Calculated properties

- AgAl$_3$As$_2$Te$_2$ (P$\bar{4}$m2): DD-r2SCANH with spin-orbit coupling excess of the least direct gap over the band gap by DD-r2SCANH 0.04 eV
- Sr$_3$GeO$_5$ (I4/mcm): DD-r2SCANH with spin-orbit coupling excess of the least direct gap over the band gap by DD-r2SCANH 0.00 eV